Calculated properties

When WMoN2 (P-3m1) (at 4 GPa) is calculated with DFT (PBE), the computed band gap is 0.00 eV.
We ran DFT (PBE) on orthorhombic SnZrPb<sub>2</sub>O<sub>6</sub> (Pmm2, no. 25) (at the lattice parameters of Pb<sub>2</sub>TiSnO<sub>6</sub>) and found that its average nearest-neighbor distance is 2.115 Å and its average distance from the Zr site to its 5 nearest neighbors is 2.036 Å.
We ran PET-OMAD-S (machine-learned potential) on InSe (I4/mcm) and found that its atomic volume is 26.4 Å³/atom.
We ran PET-OMat-S (machine-learned potential) on monoclinic ordered Si<sub>0.5</sub>Ge<sub>2.5</sub>N<sub>4</sub> (Pm, no. 6) (biaxially strained by +0.8% in the (001) plane) and found that its atomic volume is 12.5 Å³/atom.